HSE06 ΔSCF on r²SCAN geometries run on underdense amorphous InGaZnO₄ of density 5.53 g/cm³, O atom (of those within 4 Å) whose 1s level changes most at interstitial H (charge -1) (remark: not checked against measurements; a learned potential made the glass; some sites include a lasting rearrangement of the glass; most sites probably have a lower form) finished: O 1s XPS BE shift variability between sites (1 SD, n = 32) = 0.33 eV